First-principles data

Compound	Symmetry	Case	Functional	DOS near EF (about ±0.4 eV) [states/eV per atom]
PdAu	R-3m	neutral H interstitial, 32-atom cell	optB88-vdW	0.550
strontium titanium tantalum oxide Sr2TiTaO6	P4/mmm, tetragonal	neutral vacant O site (next to 2 Ti), simulation box of 30 atoms	vdW-DF-C09	0.280